tetragonal polymorph of ZrO₂ (P42/nmc) with 3.12% of its cation sites taken by Ba and 6.25% by Ta, stress-free, one quasi-random Zr29Ta2BaO64 cell by DFT-LDA (remark: not checked against measurements) → tr(ε∞)/3 5.58
reaction [Mo(NH₃)(H₂O)₅]³⁺ ⇌ [Mo(NH₃)(OH)(H₂O)₄]²⁺ + H⁺ in aqueous solution by PBE0-D3(BJ)/SMD//B3LYP-D4 with no outer waters and a literature proton hydration energy (remark: the same calculation in ωB97M-V/SMD missed its lab check; the method's mean absolute error on like measurements is 4.1 log units) → dissociation constant (pKa, 25 °C) 0.4
α-quartz SiO2 (space group P3221), Hf on Si's site next to interstitial H, charge -1, C1 symmetry, local vibrational mode: the 2nd highest of 4 by HSE06 at r²SCAN's lattice → ω_harm (72-site cell, 1 k-point) 1407 cm^-1
fluorinated rutile SnO₂(110) with 4.7 terminal F/nm² and 4.7 bridging F/nm², plus 4.7 adsorbed HF/nm², 1.29 nm² cell by r²SCAN+rVV10 (remark: a rebuilt layer, which a real surface needn't reach; sensitive to the slab's thickness) → mean Bader charge on the unmodified surface, lifted Sn bonded to 4 added F 2.65 e, mean Bader charge after the modification, lifted surface Sn bonded to 4 F of the added atoms 2.82 e
HfI₄ on the 2×1 reconstructed Si(100) surface terminated by one Cl per dimer atom, coverage 0.85 per nm², intact by ωB97M-V//r²SCAN+rVV10 (remark: not checked against measurements; at best metastable, as a reacted form is lower in r2SCAN+rVV10) → ΔE_ads (negative means binding) -0.52 eV
TiN(100) (clean surface), Si atom (bonded to N and 3 C) of intact adsorbed trimethyl(pyrrolidino)silane, coverage 0.86 per nm² by PBEsol ΔSCF on r²SCAN+rVV10 geometries (remark: not checked against measurements; the hole is probably overscreened in this small cell) → core-level Si 2p3/2 binding-energy shift (relative to Si bonded to N and 3 C in gaseous SiMe3(NC4H8), after adding the adsorbate-free surface's work function) -0.52 eV
zincblende GaN with 41.7% Y cation substitution, stress-free, one quasi-random Ga28Y20N48 cell by DFT (r2SCAN) (remark: not checked against measurements) → energy relative to the wurtzite-type (B4) structure 81.7 meV per formula unit
the gas-phase reaction CH3NC(CH3)NCO → CH3NC(CH3)N + CO by a collision-limit estimate on ωB97M-V//PBE0-D3(BJ) with Lindemann falloff (remark: not checked against measurements; unsure, as CCSD(T) disagrees; a species has a lower, rearranged form; the products need a change of spin) → log10 of the upper limit to the rate constant in s⁻¹ at 300 °C in 100 Pa of N₂ -8.8
deprotonation of [NbOCl₂(OH)(H₂O)₂] to [NbOCl₂(OH)₂(H₂O)]⁻ and H⁺ in aqueous solution by ωB97M-V/SMD//B3LYP-D4 with 12 explicit outer waters (remark: this method missed its lab check; the method's mean absolute error on like measurements is 1.6 log units) → dissociation constant (pKa, 25 °C) 2.1, standard free energy of reaction (ΔG°_r, 25 °C) 12.2 kJ mol⁻¹
H-transfer step from adsorbed Mo(OH)Cl₄ to the Mo(111) surface, Mo(OH)Cl₄* → MoOCl₄* + H* by harmonic transition-state theory on RPBE//rev-vdW-DF2 (remark: only an estimate, as no saddle converged; a reactant or product has no intact minimum; further bonds break past the saddle) → decadic logarithm of the forward rate coefficient in s⁻¹ at 200 °C 0.5, decadic logarithm of the forward rate coefficient in s⁻¹ at 300 °C 2.6, decadic logarithm of the forward rate coefficient in s⁻¹ at 400 °C 4.1
SiN:H (amorphous, H content 20 at.%, model Si₄₄N₆₂H₂₆), reaction Si-H + H2 → Si-H + H2 of one molecule with one Si-H bond, at one 1.48 Å bond picked for a low transition state, with the attacked Si bonded to 1 H and 3 N, and the leaving H to 1 Si, with the molecule beside it, before it reacts by r²SCAN+rVV10 (remark: the glass is a bond-switching model) → net charge on the attacked Si by Bader partitioning 3.00 e, Bader charge on the leaving H atom -0.68 e, net Bader charge on the reacting molecule's attacking H 0.01 e, atoms-in-molecules (AIM) net charge of the transferred hydrogen -0.01 e
splitting of surface-bound O₃ into surface-bound O₂ and O on the ruthenium (0001) surface already carrying 1.9 cyclopentadienyl ligands per square nanometer, 1.59 nm² cell by RPBE//rev-vdW-DF2 (remark: no saddle, as the path falls straight to the products; a reactant or product has no intact minimum) → peak energy of the proposed reaction pathway with respect to the gaseous reactant -2.65 eV
clean Cu(111), N atom (in C6H6N; bonded to H and C, and to 2 Cu of the surface) of the adsorbed product of the step aniline → NHPh* + H* (aniline dissociates at a bond to H), coverage 1.14 per nm² by r²SCAN ΔSCF on r²SCAN+rVV10 geometries (remark: its lab check passed, but had no case like this; the product may have lower forms) → N 1s binding energy (referenced to the Fermi level, calibrated to one measured line) 397.85 eV
lone aluminum atom on a free-standing one-layer 1H-WSe₂ membrane with one missing Se atom in the top face by HSE06+rVV10 on r²SCAN+rVV10 geometries (remark: not checked against measurements; assumes that the spin changes freely) → through-sheet diffusion barrier from above, starting at the landing site 3.43 eV, permeation barrier through the sheet from the lower side, relative to the adsorption site where the atom lands 2.16 eV
zincblende Ge₀.₅Si₀.₅ (space group F4̄3m), Ga at the Ge position (Ga_Ge), ordered model, charge -1 by DFT (PBEsol) → distance between Ga and its 4 nearest Si neighbours 2.38 Å, Ga–Si bond-stretching stiffness for each of the 4 Si atoms closest to Ga 7.0 eV/Å²
amorphous multicomponent oxide with In, Ga and Zn cations in a mole ratio of 10:1:1, O atom (of a hydroxyl; neighbours In at 2.10 Å (which has 6 O), In at 2.20 Å (6 O), In at 2.27 Å (6 O); H at 1.037 Å; 1.04 Å from the defect) at interstitial H (charge +1; as a hydroxyl; nearest metals In at 2.5 Å, In at 2.6 Å, In at 2.8 Å, In at 2.9 Å and In at 2.9 Å) by LAK with a full core hole on r²SCAN geometries (remark: such values missed their lab check; a learned potential made the glass; the structure isn't a minimum in HSE06; includes a lasting rearrangement of the glass) → chemical shift of the O K absorption edge onset vs. the same atom with the defect absent 1.19 eV, defect-induced shift of the same atom's O K-edge absorption centroid 0.86 eV